HSE06 gives In2Al2N3P (Pmm2) a computed band gap of 0.00 eV. HISS gives PbCd4SeTe4 (I4/mmm) a computed band gap of 0.00 eV. GW (G0W0 from HSE06) gives double perovskite MgLa2GeO6 a computed band gap of 6.87 eV. mBEEF predicts that HfZrZnIn (P4mm) has a computed band gap of 0.00 eV.